First-principles data

Calculations on gaseous IrCp(CO)(NCMe) (name: (acetonitrile)(carbonyl)(cyclopentadienyl)iridium) with ωB97M-V//ωB97X-D3(BJ) yield a Ir 5d share of the extra electron's orbital in the relaxed anion of 51 %, a C 2p share of the extra electron's orbital in the relaxed anion of 34 %, a N 2p share of the extra electron's orbital in the relaxed anion of 8 %, a O 2p share of the extra electron's orbital in the relaxed anion of 5 % and a root-mean-square radius of the extra electron's orbital in the relaxed anion of 2.0 Å.